With DFT-PBEsol, we obtain for CsPbBr₂Cl (P4/mmm) a bulk elastic modulus of 23 GPa.
Calculations on TiSiN2O (Cc) with SevenNet-l3i5 (machine-learned potential) yield a bulk elastic modulus of 116 GPa.
With DFT-PBEsol, we obtain for OsRu₃P₈ (C2/m) a bulk elastic modulus of 213 GPa.
With MACE-MPA-0 (machine-learned potential), we obtain for InGaO₃ (R32) a bulk elastic modulus of 173 GPa.